At the r²SCAN+D3(BJ) level, As4O7S (P-1, #2) (at 4.5 GPa) (remark: doubtful) shows a hole effective mass (harmonic mean over directions) of 1.054 m0.

According to SevenNet-l3i5 (machine-learned potential), AgCo2In4Ti4 (P2/m, #10) (remark: without LO-TO splitting) has a highest phonon wavenumber at q = 0 (without LO–TO splitting) of 256 cm⁻¹.